DFT results

We ran HISS on AlInLi2S2Se2 (space group P1) and found that its incompressibility is 43 GPa. We ran DFT-PBEsol on Pd2PtSi2 (space group P4/mbm) and found that its incompressibility is 200 GPa. When MgPdPtSi (space group F-43m) is calculated with DFT-PBEsol, the incompressibility is 164 GPa. When Mo2NZr (space group P4/nmm) is calculated with DFT-PBEsol, the incompressibility is 262 GPa.